First-principles data

With DFT-r2SCAN, we obtain for B₆TiW₄ (space group Cmmm) a free-carrier plasma energy without interband screening of 5.49 eV, a minimum unscreened plasma energy over polarizations of 4.68 eV, a plasmonic FOM (−Re ε/Im ε) at 633 nm of 0.41, a solar-weighted absorptance of an optically thick sample of 34 %, a daylight transmission at 10 nm thickness of 22 % and a hyperbolic spectral bandwidth Δ(ħω) of 0.00 eV.
With DFT-r2SCAN, we obtain for Cr₈MoV₂ (space group C2/m) a stiffness matrix element C44 of 83.1 GPa, a stiffness matrix element C55 of 77.7 GPa, a stiffness matrix element C66 of 84.9 GPa, a stiffness matrix element C15 of -19.6 GPa, a stiffness matrix element C25 of -0.5 GPa and a stiffness matrix element C35 of 15.5 GPa.
Calculations on Sr2AlZrS5 (space group Cmc21) with DFT-HSE06 yield a computed band-gap energy of 0.00 eV.
Calculations on In₄Mg₃Pd₂ (space group C2/m) with DFT-r2SCAN yield a maximum ρλ over the transport axes of 20.1 ×10⁻¹⁶ Ω m².